DFT results

r2SCAN run on monoclinic Sr₂Ti₃O₈ (C2/m, #12) finished: Fröhlich polaron coupling constant αh of valence-band holes = 6.13, ε∞ (polaron model input) = 4.35, zero-frequency permittivity ε(0) used in polaron modelling = 84.0, average LO phonon energy = 67 meV